| compound | method | breaking Ru-Cl bond distance at the TS [angstrom] | imaginary frequency of the transition state (magnitude, rigid slab) [cm⁻¹] | net Bader charge on the adsorbate in the activated complex [e] | change in forward activation energy on including zero-point energy [eV] |
|---|---|---|---|---|---|
| elementary step RuCl(CO)* → Ru(CO)* + Cl* on the Ru/Si-terminated (110) surface of RuSi in the CsCl structure type | rev-vdW-DF2 | 3.74 | 36 | -1.12 | -0.02 |